crystal	system	functional	height of Hf above the clean surface's top atoms [Å]	displacement of Hf from the lattice site [Å]	distance from Hf to the nearest Si [Å]	distance from Hf to the nearest Ti [Å]	Bader charge of Hf [e]	largest displacement of a host atom [Å]
Hf_Ti defect 5.1 Å beneath the Si/Ti-terminated (210) surface of TiSi	axes b < c < a	rev-vdW-DF2	-5.12	0.03	2.61	3.19	1.16	0.09